DFT results

r2SCAN+rVV10 predicts that an m-Hf0.5Zr0.5O2 (001) slab in vacuum (P21/c, 6 cation layers) (Hf and Zr in alternate planes, with 1 HF taken up on each face per 27 Å² cell) (remark: not checked against measurements; sensitive to the arrangement of H) has a mean bond length in cation layer 1 (counted from the face with the higher vacuum level) of 2.108 Å, a mean bond length in cation layer 2 (counted from the face with the higher vacuum level) of 2.132 Å, a mean bond length in cation layer 3 (counted from the face with the higher vacuum level) of 2.134 Å, a mean bond length in cation layer 4 (counted from the face with the higher vacuum level) of 2.134 Å, a mean bond length in cation layer 5 (counted from the face with the higher vacuum level) of 2.132 Å and a mean bond length in cation layer 6 (counted from the face with the higher vacuum level) of 2.108 Å.

r2SCAN+rVV10 gives an unsupported 8-cation-layer (011) slab cleaved from ferroelectric o-ZrO2 (Pca21) (polar axis c, with 1 H2O taken up on each face and 1 × (H⁺ taken off on the positive face and H⁺ added on the negative face) per 38 Å² cell) (remark: not checked against measurements) a mean bond length in cation layer 1 (counted from the polarization's positive face) of 2.092 Å, a mean bond length in cation layer 2 (counted from the polarization's positive face) of 2.143 Å, a mean bond length in cation layer 3 (counted from the polarization's positive face) of 2.152 Å, a mean bond length in cation layer 4 (counted from the polarization's positive face) of 2.149 Å, a mean bond length in cation layer 5 (counted from the polarization's positive face) of 2.148 Å and a mean bond length in cation layer 6 (counted from the polarization's positive face) of 2.146 Å.